Simulation summary

Calculations on PbPdS4 (space group C2/m) with DFT (LDA) yield a ΔHf of -0.4 eV per atom.
Calculations on CaCdCu (space group P4/nmm) with MACE-MPA-0 (machine-learned potential) yield a ΔHf of -0.2 eV per atom.
With DFT (PBEsol), we obtain for Na2TaNbO6 (space group Imm2) a ΔHf of -2.6 eV per atom.
With AM05, we obtain for IrRu3 (space group Pmmm) a ΔHf of 0.0 eV per atom.
Calculations on Co2CuTa (space group P4/mmm) with SevenNet-l3i5 (machine-learned potential) yield a ΔHf of -0.2 eV per atom.
Calculations on Be4Cd2OSTe4 (space group C2) with DFT (r2SCAN) yield a ΔHf of -0.7 eV per atom.
Calculations on CsLiRbSb (space group P21/m) with SevenNet-l3i5+D3(BJ) (machine-learned potential) (remark: doubtful: it relaxed to a cell whose proportions differ from the given one's by over 8%) yield a ΔHf of -0.4 eV per atom.
With DFT (PBEsol), we obtain for AlB2GaN4 (space group Pm) a ΔHf of -1.0 eV per atom.
Calculations on CdF4Mg (space group I41md) with DFT (r2SCAN) yield a ΔHf of -3.1 eV per atom.
Calculations on Ta2Zr3 (space group Fmmm) with DFT (PBEsol) yield a ΔHf of 0.1 eV per atom.
With PET-OMat-S (machine-learned potential), we obtain for Si11Sn (space group P-4m2) a ΔHf of 0.1 eV per atom.
Experimentally, O3Sc2 (Mn2O3 type, Ia-3) has a formation enthalpy of -1908.6 kJ/mol (298 K). With DFT (r2SCAN), we obtain for O3Sc2 (space group Immm) a ΔHf of -3.8 eV per atom.
Calculations on HfTi2MoN4 (space group P3m1) with revTPSS yield a ΔHf of -1.3 eV per atom.
Calculations on GaLi2O4Sc (space group P2/m) with DFT (LDA) (remark: doubtful: it includes the strain energy of another functional's geometry) yield a ΔHf of -2.8 eV per atom.
Calculations on Cd4MgSe5 (space group I-4) with hybrid DFT (HSE06) yield a ΔHf of -0.9 eV per atom.
Calculations on HfPtS8V2 (space group C2/m) with hybrid DFT (HSE06) yield a ΔHf of -1.0 eV per atom.
With hybrid DFT (HSE06), we obtain for Ag2CoCu (space group P4/mmm) a ΔHf of 0.1 eV per atom.
Calculations on Sr2HfS4 (space group I4/mmm) with hybrid DFT (HSE06) yield a ΔHf of -2.0 eV per atom.
Calculations on Ni3PdSi4 (space group Amm2) with vdW-DF-cx (remark: doubtful: it includes the strain energy of another functional's geometry) yield a ΔHf of -0.5 eV per atom.
Calculations on As2BaCdSr (space group Cmc21) with DFT (PBEsol) yield a ΔHf of -1.0 eV per atom.
With DFT (r2SCAN), we obtain for GaSi3Sr2 (space group Pmm2) a ΔHf of -0.5 eV per atom.
With RPA@r2SCAN, we obtain for VCu (space group P4/mmm) a ΔHf of 0.2 eV per atom.
With hybrid DFT (HSE06), we obtain for W2RuPt (space group P4/mmm) (remark: doubtful: it includes the strain energy of another functional's geometry) a ΔHf of -0.2 eV per atom.
With r2SCAN+D3(BJ)-ATM+SOC, we obtain for LuNaTe2 (space group R-3m) a ΔHf of -1.5 eV per atom.
With optB88-vdW, we obtain for Ca2GaSi (space group Amm2) a ΔHf of -0.6 eV per atom.
Calculations on La2NiPtZn4 (space group Amm2) with DFT (PBEsol) yield a ΔHf of -0.5 eV per atom.
With PET-MAD-S 1.6 (machine-learned potential), we obtain for MoNb6W5 (space group Imm2) a ΔHf of -0.1 eV per atom.
With DFT (PBEsol), we obtain for C5Nb2TiW2 (space group P3m1) a ΔHf of -0.2 eV per atom.
Calculations on In4SSe3 (space group R3m) with optB86b-vdW (remark: doubtful: it includes the strain energy of another functional's geometry) yield a ΔHf of -0.5 eV per atom.
With hybrid DFT (HSE06), we obtain for Na2LiCe3S6 (space group C2/m) a ΔHf of -2.2 eV per atom.
With DFT (LDA), we obtain for AsIn8P7 (space group R3m) (remark: doubtful: it includes the strain energy of another functional's geometry) a ΔHf of -0.2 eV per atom.
Calculations on CdHgTe4Zn2 (space group P3m1) with SCAN (remark: doubtful: it includes the strain energy of another functional's geometry) yield a ΔHf of -0.4 eV per atom.